Computed values

At the transition-state theory on optB88-vdW//r2SCAN+rVV10 (no better than guessing on published processes) level, the initial uptake of (ethylcyclopentadienyl)(pyrrolyl)ruthenium after the inhibitor acetic acid (100 Pa; a layer with a one-molecule gap in each cell wherever it stays) on clean ruthenium (0001) versus OH-terminated amorphous SiO₂ (4.1 OH/nm²) (precursor partial pressure 10 Pa) (remark: r2SCAN+rVV10 missed its lab check on sticking probabilities; first steps on ideal surfaces, not a film's selectivity; one patch of a glass that a learned potential made; the limits are for a further step that takes 1 s or no time; the slab has a lower form; this approach missed its lab check on selectivity; uptake on Ru(0001) is rough; uptake on SiO2 may be too low) shows a lower bound on the base-10 logarithm of the uptake rate on Ru(0001) relative to SiO₂ at 150 °C of -18.0 and an upper bound on log10 of the uptake-rate ratio, Ru(0001) to SiO₂, at 150 °C of -11.5.